Simulation summary

We ran HSE06 on a (001)-oriented surface of orthorhombic TlCO2H (Pnna, orthorhombic) (5.8 Å film) and found that its surface energy is 0.18 J/m².

When a (110)-oriented surface of tetragonal RhAu8 (I4/mmm, tetragonal) (12.1 Å film) is calculated with r2SCAN, the surface energy is 1.08 J/m².

As measured, Se (P3121) has a mean surface energy of 0.291 J/m² (sessile drop). We ran LDA on a (111)-oriented surface of cubic Se (Pm-3m, cubic) (6.4 Å film) and found that its surface energy is 0.93 J/m².

We ran EAM (force field) on the (11-20) surface of Ni2AgAl3 (P3m1) (8.3 Å film) and found that its surface energy is 1.22 J/m².

When a (110)-oriented surface of tetragonal VRu3Si2 (P4/mmm, tetragonal) (4.1 Å film) is calculated with HSE06 (remark: doubtful: it includes the strain energy of another functional's geometry), the surface energy is 2.33 J/m².

We ran PBEsol on a (11-20)-oriented surface of rhombohedral InSbTe2 (R3m, rhombohedral) (4.3 Å film) and found that its surface energy is 0.26 J/m².

When a (100)-oriented surface of orthorhombic Sn2Ge3C (Imm2, orthorhombic) (7.8 Å film) is calculated with HISS (remark: doubtful: it includes the strain energy of another functional's geometry), the surface energy is 0.67 J/m².

We ran PET-MAD-S 1.6 (machine-learned potential) on a (100)-oriented surface of monoclinic TiNb4 (C2/m, monoclinic) (13.4 Å film) and found that its surface energy is 2.56 J/m².

We ran PET-OMAD-S (machine-learned potential) on a (100)-oriented surface of tetragonal TiIrAl2 (I-4m2, tetragonal) (11.7 Å film) and found that its surface energy is 1.80 J/m².

When a (110)-oriented surface of tetragonal TiVC (I41md, tetragonal) (4.3 Å film) is calculated with r2SCAN, the surface energy is 2.10 J/m².

When the (10-10) surface of Ca3N2 (R-3c) (5.3 Å film) is calculated with HSE06, the surface energy is 1.25 J/m².

When the (010) surface of TaSn2 (Fddd) (7.3 Å film) is calculated with PET-OMAD-S (machine-learned potential), the surface energy is 1.36 J/m².

We ran HSE12 on a (100)-oriented surface of wurtzite-derived Mg2SbN3 (5.1 Å film) (remark: doubtful: it includes the strain energy of another functional's geometry) and found that its surface energy is 1.39 J/m².

We ran r2SCAN on a (100)-oriented surface of tetragonal Pd5Au2Sb (I4/mmm, tetragonal) (4.1 Å film) and found that its surface energy is 1.34 J/m².

We ran PET-OMAD-S (machine-learned potential) on the (010) surface of MoPt2SiGe2 (Pmc21) (9.3 Å film) and found that its surface energy is 2.64 J/m².

When a (111)-oriented surface of cubic Rb2TaCl6 (Fm-3m, cubic) (5.7 Å film) is calculated with r2SCAN, the surface energy is 0.09 J/m².

We ran r2SCAN+SOC on a (001)-oriented surface of tetragonal HfTi2V2N5 (I4/mmm, tetragonal) (10.6 Å film) (remark: doubtful: it includes the strain energy of another functional's geometry) and found that its surface energy is 1.29 J/m².

When a (001)-oriented surface of orthorhombic NbRuP (Pnma, orthorhombic) (7.1 Å film) is calculated with r2SCAN+D3(BJ)-ATM, the surface energy is 2.99 J/m².

We ran PBEsol on a (110)-oriented surface of tetragonal ordered RuGe0.5Sn0.5 (P4/mmm, tetragonal) (4.4 Å film) and found that its surface energy is 1.53 J/m².

When a (100)-oriented surface of monoclinic AlAsO4 (P21, monoclinic) (13.3 Å film) is calculated with r2SCAN (remark: doubtful: a missing or small moment may come from starting with too little spin, or none), the surface energy is 2.11 J/m².

When a (100)-oriented surface of tetragonal LaNi4Zn2 (I4/mmm, tetragonal) (9.3 Å film) is calculated with MACE-MPA-0 (machine-learned potential), the surface energy is 1.36 J/m².

When a (100)-oriented surface of monoclinic Au5Cu4Ga2 (C2/m, monoclinic) (8.5 Å film) is calculated with r2SCAN, the surface energy is 1.17 J/m².

We ran r2SCAN on a (101)-oriented surface of cristobalite-type GeO2 (P41212, tetragonal) (4.1 Å film) and found that its surface energy is 0.42 J/m².

We ran SevenNet-l3i5 (machine-learned potential) on a (110)-oriented surface of tetragonal NbMo2 (I4/mmm, tetragonal) (6.7 Å film) and found that its surface energy is 2.21 J/m².

We ran r2SCAN on a (100)-oriented surface of tetragonal BaAu2GaSi (P4/nmm, tetragonal) (4.5 Å film) and found that its surface energy is 0.67 J/m².

When a (010)-oriented surface of orthorhombic ScSbTe (Pnma, orthorhombic) (4.0 Å film) is calculated with optB88-vdW (remark: doubtful: it includes the strain energy of another functional's geometry), the surface energy is 0.64 J/m².

When the (101) surface of Hf2MnB2 (P4/mbm) (4.4 Å film) is calculated with r2SCAN, the surface energy is 3.15 J/m².

We ran r2SCAN on a (010)-oriented surface of orthorhombic Sc3SiSe2 (Immm, orthorhombic) (10.8 Å film) and found that its surface energy is 0.66 J/m².

We ran HSE06 on a (110)-oriented surface of tetragonal TaCu2Al (P4mm, tetragonal) (9.9 Å film) (remark: doubtful: it includes the strain energy of another functional's geometry) and found that its surface energy is 2.04 J/m².

When the (0001) surface of Ag2Al3 (R-3m) (10.8 Å film) is calculated with r2SCAN, the surface energy is 1.11 J/m².

We ran r2SCAN on a (100)-oriented surface of tetragonal NbNiSi (P4/nmm, tetragonal) (7.1 Å film) and found that its surface energy is 2.87 J/m².

We ran HSE06 on the (10-10) surface of Mg4AuZn3 (R-3m) (4.0 Å film) (remark: doubtful: it includes the strain energy of another functional's geometry) and found that its surface energy is 0.90 J/m².